r²SCAN molecular dynamics predicts that a recoiling N atom in AlN (space group P63mc) (wurtzite structure, bonded to 4 Al, 192-atom cell at 0 K, kicked along [0.19 0.81 -1 0.17], 14° from pointing at a bonded neighbour, on a line that passes 0.4 Å from the Al atom 1.8 Å ahead) has a peak kinetic energy of any non-PKA atom (11.9 eV recoil) of 5.6 eV, a peak kinetic energy of any non-PKA atom (14.3 eV recoil) of 7.0 eV, a peak kinetic energy of any non-PKA atom (17.2 eV recoil) of 8.6 eV, a peak kinetic energy of any non-PKA atom (20.6 eV recoil) of 10.6 eV, a peak kinetic energy of any non-PKA atom (24.8 eV recoil) of 13.1 eV and a peak kinetic energy of any non-PKA atom (29.7 eV recoil) of 16.0 eV.
r²SCAN molecular dynamics predicts that a primary knock-on germanium atom in cubic Ge (space group No. 227) (4-fold coordinated by Ge, 144 atoms in the cell, 0 K, knock-on direction ≈3° from [110] and 37° from an outward bond vector, Ge atom 4.0 Å ahead and 0.2 Å off that line) has a peak kinetic energy of any non-PKA atom (6.91 eV recoil) of 1.9 eV, a peak kinetic energy of any non-PKA atom (8.29 eV recoil) of 2.0 eV, a peak kinetic energy of any non-PKA atom (9.95 eV recoil) of 2.3 eV, a peak kinetic energy of any non-PKA atom (11.9 eV recoil) of 2.6 eV, a peak kinetic energy of any non-PKA atom (14.3 eV recoil) of 3.0 eV and a peak kinetic energy of any non-PKA atom (17.2 eV recoil) of 3.4 eV.
r²SCAN molecular dynamics gives a recoiling Si atom in SiGe (space group F-43m) (bonded to 4 Ge, 144-atom cell at 0 K, kicked along [1 1 0.17], 28° from pointing at a bonded neighbour, on a line that passes 0.5 Å from the Si atom 3.9 Å ahead) a peak kinetic energy of any non-PKA atom (6.91 eV recoil) of 2.0 eV, a peak kinetic energy of any non-PKA atom (8.29 eV recoil) of 2.4 eV, a peak kinetic energy of any non-PKA atom (9.95 eV recoil) of 2.8 eV, a peak kinetic energy of any non-PKA atom (11.9 eV recoil) of 3.3 eV, a peak kinetic energy of any non-PKA atom (14.3 eV recoil) of 3.8 eV and a peak kinetic energy of any non-PKA atom (17.2 eV recoil) of 4.5 eV.
r²SCAN molecular dynamics predicts that a primary knock-on silicon atom in cubic Si (space group No. 227) (4-fold coordinated by Si, 144 atoms in the cell, 0 K, knock-on direction ≈3° from [110] and 37° from an outward bond vector, Si atom 3.8 Å ahead and 0.2 Å off that line) has a peak kinetic energy of any non-PKA atom (6.91 eV recoil) of 2.9 eV, a peak kinetic energy of any non-PKA atom (8.29 eV recoil) of 2.1 eV, a peak kinetic energy of any non-PKA atom (9.95 eV recoil) of 2.5 eV, a peak kinetic energy of any non-PKA atom (11.9 eV recoil) of 3.1 eV, a peak kinetic energy of any non-PKA atom (13.1 eV recoil) of 3.9 eV and a peak kinetic energy of any non-PKA atom (14.3 eV recoil) of 2.9 eV.